PBEsol ΔSCF on HSE06 geometries predicts that a Zr atom (bonded to 1 H at 1.94 Å and 6 O at 2.13 to 2.67 Å; bonded to the added H; 5.5 Å into the amorphous Hf0.5Zr0.5O2 from the interface) at interstitial H (charge -2; spin moment 1 μB; 4.5 Å into the amorphous Hf0.5Zr0.5O2 from the interface) in a stack of bilayer of a-Hf0.5Zr0.5O2 on top of a-SiO2 (remark: atoms' shifts narrowly missed their lab check; one small model of the interface; includes a wider rearrangement of the stack) has an initial-state Zr 3d CLS vs. the mean line of the defect-free a-Hf0.5Zr0.5O2 interior of -0.41 eV and a final-state relaxation component of the zirconium 3d photoemission shift from the average line inside the amorphous Hf0.5Zr0.5O2 before the defect is introduced of -0.69 eV.